Simulation summary

With LDA (VWN), we obtain for a (111)-oriented surface of TiAg3 (Pm-3m) (film thickness 7.1 Å) (remark: doubtful: it includes the strain energy of another functional's geometry) a surface energy per unit area of 1.24 J/m2.
Experimentally, SiO2 (phase not stated) has a mean surface energy of 0.287 J/m² (surface free energy in vacuo). Calculations on a (100)-oriented surface of SiO2 (I41/amd) (film thickness 7.1 Å) with rigid-ion Morse (force field) yield a surface energy per unit area of 1.78 J/m2.
Calculations on a (11-20)-oriented surface of Zn3SSe2 (P3m1) (film thickness 8.0 Å) with DFT-LDA (remark: doubtful: it includes the strain energy of another functional's geometry) yield a surface energy per unit area of 0.58 J/m2.
Experiment gives TaC (phase not stated) a mean surface energy of 1.29 J/m² (1373 K). Calculations on a (11-20)-oriented surface of WC-type TaC (film thickness 6.0 Å) with GGA-PBE (remark: doubtful: it includes the strain energy of another functional's geometry) yield a surface energy per unit area of 2.61 J/m2.
Calculations on the (010) surface of ScAlN2 (Pmmn) (4.4 Å film) with r²SCAN (remark: doubtful: it includes the strain energy of another functional's geometry) yield a surface energy per unit area of 1.13 J/m2.
With r²SCAN, we obtain for the (100) surface of TiNbO4 (I-4m2) (3.9 Å film) a surface energy per unit area of 0.71 J/m2.
With PET-MAD-S 1.6 (machine-learned potential), we obtain for a (11-20)-oriented surface of GaBP2 (P3m1) (film thickness 8.8 Å) a surface energy per unit area of 0.67 J/m2.
With GGA-PBEsol, we obtain for the (001) surface of rock-salt SrS (Fm-3m) (11.8 Å film) (remark: doubtful: it includes the strain energy of another functional's geometry) a surface energy per unit area of 0.43 J/m2.
Measurements on Sn (I41/amd) find a mean surface energy of 0.685 J/m² (at the melting point). With r2SCAN+SOC, we obtain for a (100)-oriented surface of beta-Sn (I41/amd) (film thickness 8.7 Å) (remark: doubtful: it includes the strain energy of another functional's geometry) a surface energy per unit area of 0.49 J/m2.
With SCAN, we obtain for a (11-20)-oriented surface of GaAl4P5 (R3m) (film thickness 7.8 Å) (remark: doubtful: it includes the strain energy of another functional's geometry) a surface energy per unit area of 1.02 J/m2.
With rSCAN, we obtain for a (0001)-oriented surface of hcp Sc (film thickness 5.1 Å) (remark: doubtful: it includes the strain energy of another functional's geometry) a surface energy per unit area of 1.27 J/m2.
With GGA-PBE, we obtain for the (001) surface of rock-salt ZrN (Fm-3m) (13.8 Å film) a surface energy per unit area of 1.37 J/m2.